At the PBEsol level, Hf on W's site at the 1/2⟨111⟩ 71° mixed dislocation in tungsten (Im-3m) (Burgers vector b = 1/2⟨111⟩, ξ = ⟨111⟩, glide on (110), linear defect density of 1 per 8.2 Å) shows a distance between Hf and its closest neighboring atom at the core of 2.76 angstrom, a Loewdin partial charge of the hafnium atom at the dislocation core of -0.04 e, a lowest-energy site to core center distance of 2.4 angstrom and a Voronoi excess volume of its most favourable core site before segregation of 13.0 %.